DFT results

At the HSE06+D3 level, PbHfO₄ (I4₁/a) shows a net spin moment of 0.00 μB per atom.
At the r²SCAN+rVV10 level, BaCa₂As₂ (P-3m1) shows a net spin moment of 0.00 μB per atom.